Calculated properties

At the GGA-PBEsol level, Na2BaSnCl6 in R3 (on the lattice of Na2SrSnCl6) (remark: without LO-TO splitting) shows a highest-frequency Γ mode without LO–TO splitting of 217 cm^-1.

At the r²SCAN level, CaCdF<sub>4</sub> in #141 (remark: without LO-TO splitting) shows a highest-frequency Γ mode without LO–TO splitting of 401 cm^-1.

At the PET-OMat-S (machine-learned potential) level, HgCdZn<sub>2</sub>Te<sub>4</sub> in #115 (remark: without LO-TO splitting) shows a highest-frequency Γ mode without LO–TO splitting of 177 cm^-1.

According to GGA-PBEsol, Ti6IrBi in Pm-3 (remark: without LO-TO splitting) has a highest-frequency Γ mode without LO–TO splitting of 309 cm^-1.

At the GGA-PBEsol level, Mg<sub>2</sub>Cd<sub>2</sub>ZnTe<sub>5</sub> in #160 (remark: without LO-TO splitting) shows a highest-frequency Γ mode without LO–TO splitting of 276 cm^-1.

According to r²SCAN, Y<sub>2</sub>BiO<sub>2</sub> in #139 (+4.5% strain applied along the [100] axis) (remark: doubtful: the k-mesh, or the interpolation on it, may be too coarse; without LO-TO splitting) has a highest-frequency Γ mode without LO–TO splitting of 531 cm^-1.

According to PET-OMat-S (machine-learned potential), LaCd2HgSi in I4mm (remark: without LO-TO splitting) has a highest-frequency Γ mode without LO–TO splitting of 289 cm^-1.

According to GGA-PBEsol, Hg<sub>2</sub>Cd<sub>2</sub>Se<sub>3</sub>Te in #6 (remark: without LO-TO splitting) has a highest-frequency Γ mode without LO–TO splitting of 186 cm^-1.

According to HSE06, Sc<sub>2</sub>PdSi<sub>2</sub> in #127 (remark: without LO-TO splitting) has a highest-frequency Γ mode without LO–TO splitting of 412 cm^-1.

According to LDA, CdZn<sub>2</sub>As<sub>2</sub> in #166 (remark: without LO-TO splitting) has a highest-frequency Γ mode without LO–TO splitting of 184 cm^-1.

According to r²SCAN, WPdPt in #63 (+1.2% (100) biaxial strain) (remark: without LO-TO splitting) has a highest-frequency Γ mode without LO–TO splitting of 221 cm^-1.

According to rev-vdW-DF2, Ru<sub>2</sub>Si in #139 (at the lattice parameters of Pt<sub>2</sub>Si) (remark: without LO-TO splitting) has a highest-frequency Γ mode without LO–TO splitting of 354 cm^-1.

According to PET-MAD-S 1.6 (machine-learned potential), ordered K<sub>2</sub>S<sub>0.5</sub>Se<sub>0.5</sub> in #123 (remark: without LO-TO splitting) has a highest-frequency Γ mode without LO–TO splitting of 168 cm^-1.

At the SevenNet-0 (machine-learned potential) level, Cd4Zn2Se5Te in P3m1 (at 0.5 GPa) (remark: without LO-TO splitting) shows a highest-frequency Γ mode without LO–TO splitting of 199 cm^-1.

At the MACE-MPA-0 (machine-learned potential) level, Mg2SeTe in P4/mmm (remark: without LO-TO splitting) shows a highest-frequency Γ mode without LO–TO splitting of 215 cm^-1.

At the GGA-PBEsol level, Ni<sub>2</sub>CuSn in #139 (+1% (001) biaxial strain) (remark: without LO-TO splitting) shows a highest-frequency Γ mode without LO–TO splitting of 246 cm^-1.